1. CsNa3TiO4 in P-1: DFT-r2SCAN bulk modulus 48 GPa